Simulation summary

With r²SCAN, we obtain for rhombohedral B₁₈O₂₁N₄ (space group R32) a mean linear thermal expansion at 300 K in the full quasi-harmonic approximation by r2SCAN of -10.1 10⁻⁶/K and a share of the positive part of the expansion at 300 K that modes with a negative Grüneisen parameter cancel, by r2SCAN of 185 %.

Calculations on monoclinic Rb₂Al₄SnTe₈ (space group C2) with r²SCAN yield a formation energy of -0.7 eV per atom.

With r2SCAN+U, we obtain for orthorhombic SrFe₂O₄ (space group Pnma) (gap: HSE06, wavelength: 193, thickness: 500) a calculated Kane energy of the transition across the least direct gap of 0.01 eV.

Calculations on the (112̄3) surface of trigonal LiPd₂Be₁₅ (space group P3m1) with r²SCAN yield a surface energy of 2.2 J/m².